Simulation summary

MgO, Cu substituting for Mg (CuMg), neutral charge state with 1 unpaired electron by DFT (r2SCAN) → Cu self-force constant along the softest principal axis 10.0 eV/Å², on-site IFC of Cu (intermediate axis) 10.0 eV/Å², on-site force constant of Cu along the stiffest direction 13.4 eV/Å²